DFT results

We ran PBEsol+D3(BJ) on La substituting for Ba in Ba2SrO3 (space group P-3m1) (25% La) (remark: doubtful) and found that its net spin moment of the cell is 0.188 μB and its largest spin moment on one atom is 0.049 μB.